According to RPA@PBEsol//r2SCAN+rVV10, aniline adsorbed on bare anatase TiO2(101) (coverage 0.86 per nm², intact) has an adsorption energy (negative if bound) of -1.35 eV.
According to r2SCAN on r2SCAN+rVV10 geometries, an O atom (in C3H9OSi; bonded to Si, and to 2 Al and Ru of the surface) of reacted SiMe3(OMe) (split into C3H9OSi (on Al and Ru) and CH3 (on Al and Ru)) on bare RuAl(110) (coverage 1.00 per nm²) (remark: other products may be lower) has a Bader charge of O (ground state) of -1.64 e, a Bader charge of O (with the core hole, counting its charge) of -1.03 e and an adsorbate's gain of Bader electrons with the core hole (which overstates the charge transfer) of 0.37.
At the RPBE//r2SCAN+rVV10 level, the reaction Hf* + CH3COOH(g) → Hf(CH3COO)* + H* (on O) at a top Hf atom (originally bonded to 6 O) on bare m-HfO2(-111) surface (1.31 nm² surface cell) (remark: not checked against measurements) shows a reaction energy of the ligand's uptake of -1.58 eV.
According to DFT-r2SCAN, interstitial B in alpha-quartz SiO2 in P3221 (charge +3, C2 symmetry, local vibrational mode: the 4th highest of 4, in a phonon gap) (remark: may lie within the host's longitudinal optical band) has a share of the mode's kinetic energy (on the defect's B) of 0.41, a share of the mode's kinetic energy (on an O 1.51 Å from the defect's B, the highest in share of 3 such) of 0.13, a share of the mode's kinetic energy (on an O 1.51 Å from the defect's B, the 2nd highest in share of 3 such) of 0.13, a share of the mode's kinetic energy (on a nearby Si) of 0.07, a share of the mode's kinetic energy (on an O 1.51 Å from the defect's B, the 3rd highest in share of 3 such) of 0.03 and a share of the mode's kinetic energy (on an O 1.52 Å from the defect's B) of 0.03.
According to r2SCAN-D4//ωB97X-D3(BJ), the gas-phase dissociative ionization e⁻ + CHF2CHF → CHF=CHF + F⁺ + 2 e⁻ (parent molecule: 1,2,2-trifluoroethyl radical) (remark: not checked against measurements) has a thermochemical threshold energy at 0 K of 20.15 eV.
According to rev-vdW-DF2, the loss of one H atom from adsorbed CH2CC to the Ru(10-11) surface, leaving CHCC* and H* has a C-H distance in the transition state (breaking bond) of 1.56 Å, a magnitude of the transition state's imaginary frequency (rigid slab) of 882 cm-1, a net Bader charge on the adsorbate in the transition state of -0.88 e and a zero-point correction to the forward barrier of -0.17 eV.
According to PBE0-D3(BJ)//ωB97X-D3(BJ), the gas-phase dissociative ionization e⁻ + AlH2(OSiMe3) → AlH(OSiMe3) + H⁺ + 2 e⁻ (remark: not checked against measurements) has a thermochemical threshold energy at 0 K of 17.00 eV.
According to HSE06 on r2SCAN+rVV10 geometries, wurtzite GaN with Sc on 33.3% of the cation sites ((0001) film at -3% biaxial strain, one quasi-random Ga32Sc16N48 cell, lowest unconstrained path found for polarization reversal in 48 formula units) has a calculated band gap (at the transition state) of 3.49 eV.
At the DFT-HSE06 level, a germanium dangling bond with two Si back-bonds and one Ge back-bond near the SiO2/Si0.5Ge0.5(001) interface, Si0.5Ge0.5 relaxed (0.5 Å into the Si0.5Ge0.5 from interface 2, total charge 0, reaction: Ge• + H2 → Ge-H + H) (remark: one path at one site in one model; the released atom ends up bonded, not free; this method missed its lab check) shows a reverse barrier of 1.02 eV.
At the HISS level, interstitial H in amorphous In-Ga-Zn oxide (In:Ga:Zn = 5:1:6) (mean over samples, Fermi level at the conduction band minimum, against ½H2) (remark: a learned potential made the glass; the activation energy is too high, to judge by measurements) shows a lowest formation energy plus long-range migration barrier (charge +1) of 0.35 eV.
At the scalar-relativistic Hartree-Fock level, an isolated pair of neutral Rh and Sb atoms (lowest electronic state found, spin-unrestricted) (remark: unlike r2SCAN's) shows a net number of unpaired spins (0.45 Å apart) of 4, a net number of unpaired spins (0.5 Å apart) of 6, a net number of unpaired spins (0.6 Å apart) of 2, a net number of unpaired spins (1.5 Å apart) of 2, a net number of unpaired spins (1.6 Å apart) of 2 and a net number of unpaired spins (1.8 Å apart) of 4.
At the r2SCAN+rVV10 level, Pca2₁ ZrO2 with Ge on 6.25% of cation sites, the dopants filling neighbouring cation planes one after another along b (stress: 0, cell: Zr30Ge2O64, polarization reversal path: lowest found without constraints, formula units switched: 32) shows a volume per cation site (at the transition state) of 33.90 Å³ and a calculated band gap (at the transition state) of 4.42 eV.
According to ωB97M-V//ωB97X-D3(BJ), gaseous La(SiH3)3 (name: tris(silyl)lanthanum) has a Si 3p share of the orbital emptied by vertical ionization of 57 %, a La 5d share of the orbital emptied by vertical ionization of 23 %, a H 1s share of the orbital emptied by vertical ionization of 9 %, a Si 3s share of the orbital emptied by vertical ionization of 6 % and a root-mean-square radius of the orbital emptied by vertical ionization of 2.5 Å.
At the HSE06 on r2SCAN geometries level, a Ga atom (bonded to 4 O at 1.83 to 1.89 Å) in amorphous InGaZnO4 (defect-free, quenched sample 5) (remark: such values missed their lab check; a learned potential made the glass; the sign means little, as η is near 1) shows a quadrupole coupling C_Q of ⁷¹Ga of -15.9 MHz.
At the rev-vdW-DF2 level, SiBrCl2* dissociation into SiBrCl* and Cl* on the Si-terminated C49-TiSi2(021) surface (a < c < b) (remark: this method missed its lab check; the saddle has no imaginary mode on a rigid slab; the barrier may be too low, as DFT didn't follow the whole path) shows an activation barrier from the adsorbed reactant of 0.36 eV.
At the vdW-DF2 level, XeF2(ads) on clean Mo(110) (coverage 0.89 per nm², reacted: split into Xe (on Mo) and 2 × F (on Mo), 2 Xe-F bonds opened) (remark: the same calculation in r2SCAN+rVV10 missed its lab check) shows a reactive adsorption energy from the gas (negative if exothermic) of -6.90 eV.